Calculated properties

amorphous InGaZnO4, O atom (neighbours Ga at 1.84 Å (which has 4 O), Zn at 1.93 Å (4 O), Zn at 2.05 Å (4 O), Zn at 2.27 Å (6 O)), defect-free, quenched sample 7, 1 eV broadening, energy scale calibrated to ZnO's measured peak; LAK with a full core hole on r2SCAN geometries (remark: not checked against measurements; a learned potential made the glass); O K-edge absorption intensity at the top of peak 1 of 3 (as a cross section): 1.36 Mb; absolute height of the 2nd of 3 peaks in the oxygen K-edge absorption spectrum: 0.87 Mb; peak absorption cross section σ$_{peak}$ at the oxygen K edge (3rd peak out of 3): 0.54 Mb
amorphous InGaZnO_x (In/Ga/Zn molar ratio 1/1/4), O atom (neighbours Ga at 1.82 Å (which has 4 O), Ga at 1.87 Å (4 O), Zn at 2.02 Å (5 O)), defect-free melt-quenched model 2, after rearrangement to a lower-energy configuration, 1 eV broadening, energies calibrated against the measured peak of ZnO; LAK with a full core hole on r2SCAN geometries (remark: not checked against measurements; a learned potential made the glass); O K-edge absorption intensity at the top of peak 1 of 3 (as a cross section): 1.05 Mb; absolute height of the 2nd of 3 peaks in the oxygen K-edge absorption spectrum: 0.95 Mb; peak absorption cross section σ$_{peak}$ at the oxygen K edge (3rd peak out of 3): 0.42 Mb
amorphous Ga$_2$O$_3$, O atom (neighbours Ga at 1.81 Å (which has 5 O), Ga at 1.84 Å (4 O), Ga at 1.88 Å (5 O)), no defects, quench #1, broadening = 1 eV, energy calibrated to expt. ZnO peak; LAK with a full core hole on r2SCAN geometries (remark: not checked against measurements; a learned potential made the glass); O K-edge absorption intensity at the top of peak 1 of 2 (as a cross section): 0.93 Mb; absolute height of the 2nd of 2 peaks in the oxygen K-edge absorption spectrum: 1.41 Mb
amorphous InGaZnO_x (In/Ga/Zn molar ratio 1/1/2), O atom (neighbours Ga at 1.87 Å (which has 4 O), Zn at 1.96 Å (4 O), Zn at 1.99 Å (4 O), Zn at 2.12 Å (4 O); 3.94 Å from the defect) at an O vacancy (charge +2; the missing O was bonded to 2 In and 2 Zn; nearest metals In at 2.0 Å, Zn at 2.4 Å, In at 2.5 Å, Zn at 3.2 Å and Zn at 3.3 Å), convolved with a 1 eV broadening function, energies calibrated on the observed peak of ZnO; r2SCAN with half a core hole (remark: not checked against measurements; a learned potential made the glass; includes a lasting rearrangement of the glass); X-ray absorption cross section at the single peak of the oxygen K edge: 1.34 Mb